Simulation summary

Q: What does r2SCAN on r2SCAN+rVV10 geometries give for a C atom (in CHCl3MoO2; bonded to H and 2 O) of the adsorbed product of the step O-MoCl4* + HCOOH → O-MoCl3(O2CH)* + HCl (earlier: MoCl5 binds at O-H and loses Cl as HCl) on silanol-terminated SiO₂ (α-cristobalite, (101) face) with 4.9 single ≡Si–OH sites per nm² (coverage 0.61 per nm²) (remark: the product may have lower forms)?
A: The atoms-in-molecules (AIM) charge on C in the ground state is 1.61 e and the local spin moment ms(C) in the ground state is 0.02 μB.